Within HSE06, ordered LiCdInTe2.5Se0.5 [P1] is found to have an arithmetic mean of the Voigt and Reuss shear moduli of 13.33 GPa, a Hill-averaged Young's modulus of 34.77 GPa, an energy relative to the composition-weighted average of LiCdInSe3 and LiCdInTe3 in their Cm forms of -3.071 meV/atom, a Poisson's ratio ν_H in the Hill approximation of 0.304, a polycrystalline longitudinal sound velocity of 3.070 km/s and a speed of sound (shear waves, polycrystal) of 1.628 km/s. Within PET-MAD-S 1.6 (machine-learned potential), Pb3Sn4GeSe2Te6 [Pm] is found to have an arithmetic mean of the Voigt and Reuss shear moduli of 15.15 GPa, a Hill-averaged Young's modulus of 37.88 GPa, a highest Gamma-point phonon wavenumber of the calculated cell of 163.2 1/cm, an energy relative to the composition-weighted average of Sn2Ge2SeTe3 and Sn2Pb2SeTe3 in their R3m forms of 9.073 meV/atom, a Poisson's ratio ν_H in the Hill approximation of 0.250 and a polycrystalline longitudinal sound velocity of 2.600 km/s. Within MACE-MPA-0 (machine-learned potential), Pd20ZnCd3 [I4/mmm] is found to have an arithmetic mean of the Voigt and Reuss shear moduli of 44.76 GPa, a Hill-averaged Young's modulus of 121.2 GPa, a highest Gamma-point phonon wavenumber of the calculated cell of 200.8 1/cm, an energy relative to the composition-weighted average of Pd5Zn and Pd5Cd in their P4/mmm forms of 9.832 meV/atom, a Poisson's ratio ν_H in the Hill approximation of 0.354 and a polycrystalline longitudinal sound velocity of 4.236 km/s. MgCdSSe [P4/mmm] was studied in PET-OMAD-S (machine-learned potential), where its arithmetic mean of the Voigt and Reuss shear moduli equals 37.95 GPa, its Hill-averaged Young's modulus equals 96.91 GPa, its elastic tensor component C11 equals 123.3 GPa, its elastic tensor component C12 equals 53.84 GPa, its elastic tensor component C13 equals 41.59 GPa and its elastic tensor component C33 equals 131.2 GPa.